First-principles data

compound, space group, system, theory, remark, result
SnLa3CsTe3, P21/m, (1 0 2) slab, r²SCAN, -, surface energy 0.43 J/m²
ZnHgSi2As4, I-42m, -, r2SCAN+rVV10, -, net magnetic moment 0.00 μB per atom
La3Zn3As3N2, Pmmn, (012) surface, r²SCAN, "on (012), C next to La, H to N", energy of CH4's fragments side by side in r2SCAN -0.85 eV
Os3Zr3BP2, P-62m, -, GGA-PBEsol, -, formation energy -0.93 eV per atom